First-principles data

amorphous indium-gallium oxide (1:5 In:Ga), Ga atom (bonded to 4 O; 3.38 Å from the defect) at an O vacancy (charge 0; the missing O was bonded to 1 In and 2 Ga; nearest metals Ga at 1.5 Å, In at 1.8 Å, Ga at 2.3 Å, Ga at 3.2 Å and Ga at 3.4 Å); LAK on r²SCAN geometries (remark: such values missed their lab check; a learned potential made the glass); ⁷¹Ga NMR quadrupolar coupling parameter C_Q: 12.1 MHz